Computed values

r2SCAN gives Li2CaGeO4 (space group Pmn2_1, no. 31) a magnetic moment of 0.00 μ_B/atom.

r2SCAN predicts that TiMoB4 (space group P6/mmm) has a magnetic moment of 0.00 μ_B/atom.

r²SCAN+U predicts that ZnFe2O4 (space group R3m) has a magnetic moment of 0.71 μ_B/atom.

r2SCAN predicts that NaMn2SbSe (space group I4mm, no. 107) has a magnetic moment of 0.00 μ_B/atom.